Computed values

We ran DFT (PBE) on the trimagnesium diphosphide(11-20) surface [P-3m1, trigonal] (d<sub>slab</sub> = 6.2 Å) (remark: doubtful: it includes the strain energy of another functional's geometry) and found that its surface energy per unit area is 0.88 J/m2. When the (010) surface of Sc3AlN4 [C2/m] (4.6 Å film) is calculated with DFT (PBEsol), the surface energy per unit area is 3.09 J/m2. We ran DFT (PBE) on the monoclinic hafnium(IV) oxide(010) surface (d<sub>slab</sub> = 10.4 Å) and found that its surface energy per unit area is 2.45 J/m2. We ran DFT (PBE) on the (0001) surface of alpha-Ga2O3 [R-3c] (6.7 Å film) (remark: doubtful: it includes the strain energy of another functional's geometry) and found that its surface energy per unit area is 1.50 J/m2. We ran PET-OMAD-S (machine-learned potential) on the ordered Hf<sub>0.5</sub>Ti<sub>0.5</sub>N(110) surface [P4/mmm, tetragonal] (d<sub>slab</sub> = 4.3 Å) and found that its surface energy per unit area is 1.37 J/m2. We ran LAK on the diindium trioxide(110) surface [C2/m, monoclinic] (d<sub>slab</sub> = 9.5 Å) (remark: doubtful: it includes the strain energy of another functional's geometry) and found that its surface energy per unit area is 1.52 J/m2. We ran rSCAN on a (110) slab of Fe<sub>2</sub>PtCo intermetallic [Pmmm, orthorhombic] (d<sub>slab</sub> = 8.5 Å) (remark: doubtful: it includes the strain energy of another functional's geometry) and found that its surface energy per unit area is 1.73 J/m2. We ran r2SCAN meta-GGA on the (100) surface of YRh2Si2 [I4/mmm] (6.0 Å film) and found that its surface energy per unit area is 2.08 J/m2.